- glassy Zr2Al2O7, reaction Zr-O + H2O → Zr-OH + H-O of one molecule with one Zr-O bond, at one 2.23 Å bond picked for a low transition state, with the attacked Zr bonded to 7 O, and the leaving O to 3 Zr at angles of 87° and 146° to the bond, before the molecule comes: r2SCAN+rVV10 (remark: a learned potential made the glass) Bader effective charge of the Zr being attacked 2.64 e, partial charge (Bader) on the leaving O -1.28 e